DFT results

compound & symmetry & functional & resistivity at 300 K [μΩ cm] \\
\hline
Mg-Hg-Cd compound Mg$_6$HgCd$_2$ & P$\bar{6}$2m & PBEsol & 9.8 \\
L12 LaPb3 & Pm-3m & r2SCAN & 23.7 \\
Tc-Rh compound TcRh$_2$ & P6$_3$/mmc & r2SCAN & 11.6 \\
Lu-Sc-Ir compound LuScIr$_2$ & Fm$\bar{3}$m & PBEsol & 4.2 \\
ScRh2In & Fm-3m & r2SCAN & 8.8 \\
YbCu2Al2 & I4/mmm & r2SCAN & 8.9 \\
barium calcium rhodium hydride BaCaRh$_2$H$_6$ & Fm$\bar{3}$m & r2SCAN & 5.6 \\
titanium beryllium silicide TiBeSi & P6$_3$/mmc & PBEsol & 12.8 \\
molybdenum technetium silicide MoTc$_2$Si & Fm$\bar{3}$m & PBEsol & 30.9 \\
yttrium aluminum iodide Y$_2$Al$_2$I & P6$_3$/mmc & PBEsol & 28.5 \\
La3TlN & Pm-3m, #221 & r2SCAN & 41.9 \\
Lu2PS & R-3m & r2SCAN & 13.9 \\
lithium copper silicide Li$_2$CuSi$_2$ & I4$_1$/amd & r2SCAN & 11.6 \\
antiperovskite Ni$_3$CdC & Pm$\bar{3}$m & r2SCAN & 92.7 \\
Na-Li-Sn compound Na$_2$LiSn$_3$ & I4$_1$/amd & r2SCAN & 47.9 \\
Pt4ZnGaSi & P4/mmm & r2SCAN & 5.4 \\